When triclinic C$_{18}$H$_{12}$AgS$_{12}$ (P-1, #2) is calculated with LDA, the density of electronic states g(E) within roughly 0.4 eV on either side of the Fermi level is 0.127 states/eV per atom.
We ran PBEsol on Zr3Ge4 (Cmcm) (+1% biaxial strain in the (100) plane) and found that its density of electronic states g(E) within roughly 0.4 eV on either side of the Fermi level is 0.418 states/eV per atom, its strain energy is 2.334 meV/atom and its avg. in-plane stress (+ = tension) is 2.029 GPa.
We ran HISS on tetragonal Mn$_2$Hf$_2$CSi$_2$ (I4/mmm, #139) (↑↓↑↓ spin stacking of (001) planes) and found that its density of electronic states g(E) within roughly 0.4 eV on either side of the Fermi level is 0.293 states/eV per atom and its maximum spin magnetic moment on a single atom is 1.756 μB.
We ran HSE06 on orthorhombic CrRu$_2$MgZn (Pmmn, #59) and found that its density of electronic states g(E) within roughly 0.4 eV on either side of the Fermi level is 0.299 states/eV per atom.
We ran PBEsol on tetragonal MnFeNi$_6$ (P4/mmm, #123) and found that its density of electronic states g(E) within roughly 0.4 eV on either side of the Fermi level is 0.926 states/eV per atom, its electron spin polarization in an energy window around E$_F$ is -16.18 % and its maximum spin magnetic moment on a single atom is 3.182 μB.
When tetragonal Fe$_2$Ru$_9$Au (P4/mmm, #123) is calculated with PBEsol+SOC, the density of electronic states g(E) within roughly 0.4 eV on either side of the Fermi level is 1.196 states/eV per atom, the maximum spin magnetic moment on a single atom is 1.527 μB and the largest single-atom μ$_{orb}$ (magnitude) is 0.047 μB.
We ran r²SCAN on orthorhombic TaNb$_3$Ni$_8$Cu$_4$ (Fmm2, #42) (pressure: 2.5 GPa) and found that its density of electronic states g(E) within roughly 0.4 eV on either side of the Fermi level is 0.574 states/eV per atom.
When orthorhombic Ta$_{12}$RhAuSb$_2$ (Pmm2, #25) ((001) plane strained biaxially by +1.6%, remaining dimensions unchanged) is calculated with HSE06, the density of electronic states g(E) within roughly 0.4 eV on either side of the Fermi level is 0.589 states/eV per atom, the strain energy is 14.42 meV/atom and the avg. in-plane stress (+ = tension) is 7.761 GPa.